Computed values

rev-vdW-DF2 predicts that the α-hydrogen elimination Ru(C2H5)Cp(CO)2* → Ru(CH3CH)Cp(CO)2* + H* over Ru(10-15) precovered with 8.9 CO per nm² (1.69 nm² of surface per periodic cell) (remark: this method missed its lab check on clean surfaces' barriers; any barrier to entering the layer is left out) has a saddle-point energy with respect to the gaseous reactant of -2.24 eV.